First-principles data

| Formula | Space group | Functional | Remark | Mean distance from the Hf site to its 6 nearest neighbours [Å] |
|---|---|---|---|---|
| HfGeO4 (hafnium germanate) | Cmmm | PBEsol | doubtful | 2.056 |